## NbWO₄F₂ (P4/mmm, no. 123)
DFT-r2SCAN results
width of the clear window above the lowest plasmon: 1.04 eV
width of the hyperbolic range of photon energy: 0.57 eV
chroma C*: 32
lightness L*: 20
redness a*: 13
yellowness b*: -29